DFT-HSE06 predicts that the (10-10) surface of Ba3Zr2TiO9 (P-3m1) (ending in half a plane of O over BaZrO, 2 O and BaZrO, from the bulk band edges) has an electron affinity (EA) of 3.07 eV.
r²SCAN+rVV10 gives the ordered Ba₀.₅Sr₀.₅Te₀.₅Se₀.₅ (101̄4) surface (No. 160) (outermost layer BaSe, subsurface SrTe, from the bulk band edges) an electron affinity (EA) of 2.50 eV.
DFT-HSE06 predicts that the (0001) surface of InAlVF6 (P312) (ending in half a plane of In over 3 F, from the bulk band edges) has an electron affinity (EA) of 1.58 eV.
DFT-r2SCAN gives the BiSc₂IrO₈ (010) surface (No. 65) (outermost layer 2 O, subsurface BiSc₂IrO₄, from the bulk band edges) an electron affinity (EA) of 5.96 eV.
DFT-HSE06 predicts that the (11-20) surface of CdInPS (R3m) (ending in CdInPS over CdInPS, from the bulk band edges) has an electron affinity (EA) of 4.30 eV.
DFT-HSE06 predicts that the Si₂BP (112) surface (No. 122) (outermost layer BP, subsurface Si, from the bulk band edges) has an electron affinity (EA) of 4.56 eV.
DFT-HSE06 gives the (001) surface of Cu2CdSiTeSe3 (Cm) (ending in half a plane of Cu over 2 Se, from the bulk band edges) an electron affinity (EA) of 4.01 eV.
r²SCAN+rVV10 gives the (100) surface of CdBeTe2 (Pmc21) (ending in BeTe over CdTe, from the bulk band edges) an electron affinity (EA) of 3.44 eV.
r²SCAN+rVV10 predicts that the ordered Mg₀.₂₅Hg₀.₇₅Te (110) surface (No. 31) (outermost layer MgTe, subsurface HgTe, from the bulk band edges) has an electron affinity (EA) of 4.79 eV.
r²SCAN+rVV10 gives the TlBiTe₂ (101̄4) surface (No. 166) (outermost layer Te, subsurface TlBi, from the bulk band edges) an electron affinity (EA) of 4.13 eV.
DFT-r2SCAN predicts that the (0001) surface of La2O2(CN2) (P-3m1) (ending in O over La, from the bulk band edges) has an electron affinity (EA) of 1.43 eV.
DFT-HSE06 gives the (11-20) surface of hexagonal K2SiF6 (P63mc) (ending in 2 F over K2SiF2, from the bulk band edges) an electron affinity (EA) of 0.21 eV.
DFT-HSE06 predicts that the (001) surface of CuMg2InSe4 (Cm) (ending in Cu over Se, from the bulk band edges) has an electron affinity (EA) of 4.01 eV.
r²SCAN+rVV10 gives the inverse perovskite Ba₃SiO (100) surface (outermost layer 2 Ba, subsurface Si, from the bulk band edges) (remark: The ionisation energy lies outside the usual range, so it may be wrong) an electron affinity (EA) of 1.36 eV.
DFT-r2SCAN predicts that the KNaEuNbO₅ (100) surface (No. 129) (outermost layer 2 O, subsurface KNaEuNbO, from the bulk band edges) has an electron affinity (EA) of 3.20 eV.
DFT-r2SCAN gives the ordered Ga₀.₇₅Al₀.₂₅N (011) surface (No. 6) (outermost layer GaAlN₂, subsurface Ga₂N₂, from the bulk band edges) an electron affinity (EA) of 3.09 eV.
DFT-HSE06 gives the InTeCl (100) surface (No. 14) (outermost layer TeCl, subsurface In, from the bulk band edges) an electron affinity (EA) of 4.17 eV.
r²SCAN+rVV10 gives the UO₂(OH)₂ (001) surface (No. 64) (outermost layer OH, subsurface O, from the bulk band edges) an electron affinity (EA) of 5.17 eV.
DFT-r2SCAN gives the Ag₂ZnAlF₇ weberite (001) surface (outermost layer 4 F, subsurface Ag₂Al₂, from the bulk band edges) an electron affinity (EA) of 4.14 eV.
DFT-HSE06 gives the La₂MgO₄ (111) surface (No. 64) (outermost layer Mg₂O₂, subsurface O, from the bulk band edges) an electron affinity (EA) of 1.30 eV.
DFT-HSE06 gives the AgZn₂GaS₄ (101) surface (No. 121) (outermost layer half a plane of Ag, subsurface S, from the bulk band edges) an electron affinity (EA) of 3.76 eV.
DFT-HSE06 gives the ordered In₀.₂₅Ga₀.₇₅N (111̄) surface (No. 8) (outermost layer Ga₂N₂, subsurface InGaN₂, from the bulk band edges) an electron affinity (EA) of 4.21 eV.
DFT-r2SCAN predicts that the (001) surface of Ag2PdO2 (Immm) (ending in AgO over Pd, from the bulk band edges) has an electron affinity (EA) of 4.58 eV.
DFT-HSE06 predicts that the (100) facet of yttrium gallium garnet (Y₃Ga₅O₁₂) (outermost layer half a plane of YGa, subsurface 2 O, from the bulk band edges) has an electron affinity (EA) of 2.15 eV.
r²SCAN+U gives the BaFe₂(PO₄)₂ (001) surface (No. 1) (outermost layer half a plane of Ba, subsurface O, P and 2 O, from the bulk band edges) an electron affinity (EA) of 0.69 eV.
DFT-r2SCAN gives the (001) facet of rankinite (Ca₃Si₂O₇) (outermost layer O, subsurface Ca and SiO₂, from the bulk band edges) an electron affinity (EA) of 1.07 eV.
DFT-HSE06 gives the (10-10) surface of K4P2O7 (P63/mmc) (ending in half a plane of K over 4 O, from the bulk band edges) an electron affinity (EA) of -0.31 eV.
DFT-HSE06 predicts that the Ba₂Ag(PO₄)₂ (100) surface (No. 12) (outermost layer half a plane of Ag, subsurface O, from the bulk band edges) has an electron affinity (EA) of 4.72 eV.
r²SCAN+rVV10 predicts that the α-Hg₃S₂Cl₂ (100) surface (outermost layer Hg, subsurface 2 S, from the bulk band edges) has an electron affinity (EA) of 4.05 eV.
DFT-r2SCAN gives the NiScON (110) surface (No. 123) (outermost layer NiScON, subsurface NiScON, from the bulk band edges) an electron affinity (EA) of 3.09 eV.
DFT-HSE06 predicts that the PbSe₂ (111) surface (No. 12) (outermost layer Se, subsurface Se and Pb, from the bulk band edges) has an electron affinity (EA) of 4.11 eV.
DFT-HSE06 gives the LiAsO₃ (110) surface (No. 15) (outermost layer O (out of AsO₂), subsurface AsO (out of AsO₂) and O, from the bulk band edges) an electron affinity (EA) of 5.69 eV.